Computed values

Q: What does DFT (PBEsol) give for tetragonal PtS (ε_[001] = -0.5%, uniaxial)?
A: The bulk modulus is 152 GPa.

Q: What does DFT (PBEsol) give for inverse perovskite LiBaF3 (uniaxial strain ∥ [001]: +3%, transverse dimensions constant)?
A: The mean distance to the nearest neighbour is 2.153 Å, the shortest distance from F to its first shell of neighbours is 1.977 Å and the longest distance from F to its first shell of neighbours is 2.037 Å.